DFT results

compound, symmetry, case, functional, remark, result, experimental value
Fe₇PdB₄, Immm, short dopant–dopant distance, HSEsol, doubtful: it includes the strain energy of another functional's geometry, defect pairing energy (negative when pairing is favourable) 0.127 eV, -
Y6Ge3Se2Te, C2/m, "neutral Ge vacancy (site 1 of 2), 36-atom cell, from the pure elements", HSE06, doubtful: it includes the strain energy of another functional's geometry, formation energy E_f 2.3 eV, -
Ba₂Sr₂Zn, I4/mmm, "(001)-oriented surface, d_slab = 13.4 Å", HSE06, -, N(E) within ~0.2 eV of EF 1.168 states/eV per atom, -
MnAu5Cu, P4/mmm, "neutral Cu-on-Au antisite (11-fold site), 28-atom cell, from the pure elements", r2SCAN, doubtful: it includes the strain energy of another functional's geometry, formation energy E_f 0.2 eV, -
Y₂Pt₄Ga₃Si, C222, "Pb at the Ga position (Pb_Ga) (4-fold site), substituted fraction x = 1/9", r²SCAN+SOC, doubtful: it includes the strain energy of another functional's geometry, energy of substitution 2.4 eV, -
chalcopyrite CdGeP₂, I-42d, -, HSE06, -, theoretical widest DOS gap near the Fermi level EF 1.704 eV; theoretical ε(lowest unoccupied) − ε(highest occupied) 1.704 eV, "band gap 1.72 eV (chalcopyrite, 298 K, direct)"
Ti₅Si, Cmmm, "(100)-oriented surface, d_slab = 3.9 Å", r2SCAN, -, mean nearest-neighbor separation 2.630 angstrom; height difference between the highest and lowest nuclei in the film 2.218 angstrom; smallest interatomic separation 2.569 angstrom, -
YBiO₂I₂, P4mm, "nanosheet, 3-layer", HSE06+D3, -, cleaving energy 0.2 J m-2, -